formula & space group & system & functional & remark & ²⁹Si isotropic hyperfine coupling constant [MHz] & b(²⁹Si) (A∥ = a + 2b) [MHz] \\
\hline
4H-silicon carbide & - & defect pair of a silicon vacancy defect and silicon-site phosphorus (Vac(Si)–P(Si)), 4H polytype, charge -1, spin 1, on the hexagonal site of Si and the quasi-cubic site of Si, about Cs symmetry, nucleus: Si with 4 C at 1.83 to 1.92 Å, 1.83 Å from the atom with the most spin, mean of 2 alike & r2SCAN on HSE06 geometries & the isotropic part lacks core polarization & 11.9 & -0.81 \\
silicon & - & defect pair of an interstitial lithium atom and a monovacancy (Li(i)–Vac(Si)), charge +1, spin 1, about Cs symmetry, nucleus: Si with 4 Si at 2.35 to 2.36 Å, 3.66 Å from the atom with the most spin, mean of 2 alike & r2SCAN on HSE06 geometries & the isotropic part lacks core polarization & -10.3 & -2.41 \\
β-silicon nitride & - & nitrogen-site sulfur (S(N)), charge -2, spin 1/2, on the N site with 3 Si at a mean 1.74 Å, about C1 symmetry, nucleus: Si with 3 N at 1.79 to 1.80 Å and 1 S at 2.21 Å, with the most spin & PBEsol on HSE06 geometries & this charge is never the stable one; the isotropic part lacks core polarization & -404 & -29.6 \\
alpha-quartz silicon dioxide & - & defect pair of oxygen-site carbon and oxygen-site carbon (C(O)–C(O)), charge -1, spin 1/2, about C1 symmetry, nucleus: Si with 3 O at 1.63 to 1.66 Å and 1 C at 1.81 Å, 1.81 Å from the atom with the most spin & r2SCAN on HSE06 geometries & the isotropic part lacks core polarization & 13.3 & -4.71 \\
monoclinic hafnium dioxide & #14 & defect pair of hafnium-site silicon and oxygen-site nitrogen (Si(Hf)–N(O)), charge 0, spin 1/2, on the O site with 4 Hf at a mean 2.20 Å, about C1 symmetry, nucleus: Si with 3 O at 1.65 to 1.71 Å and 1 N at 1.77 Å, part of the defect, 1.77 Å from the atom with the most spin & r2SCAN on HSE06 geometries & this charge is never the stable one; the isotropic part lacks core polarization & 40.2 & 0.89 \\
disilicon dinitride oxide & #36 & defect pair of a nitrogen vacancy defect and an oxygen-on-nitrogen antisite (Vac(N)–O(N)), charge -1, spin 1/2, about C1 symmetry, nucleus: Si with 1 O at 1.68 Å, 2 N at 1.76 to 1.80 Å and 1 Si at 2.36 Å, 2.36 Å from the atom with the most spin & r2SCAN on HSE06 geometries & the isotropic part lacks core polarization & -142 & -18.0 \\
zinc-blende Si0.5Ge0.5 & #216 & silicon self-interstitial (Si(i)), an ordered alloy, charge -1, spin 1/2, about C1 symmetry, nucleus: Si with 4 Ge at 2.38 to 2.40 Å, 5.17 Å from the atom with the most spin, the higher in isotropic coupling's size of 2 such & r2SCAN on HSE06 geometries & the state is in doubt; probably depends on the cell's size; the isotropic part lacks core polarization & -44.3 & -0.59 \\
hafnium orthosilicate & #141 & hafnium vacancy defect (Vac(Hf)), charge +1, spin 1/2, about C1 symmetry, nucleus: Si with 4 O at 1.62 to 1.63 Å, 3.43 Å from the atom with the most spin & HSE06 & the state is in doubt; the isotropic part lacks core polarization & 1.52 & -0.37 \\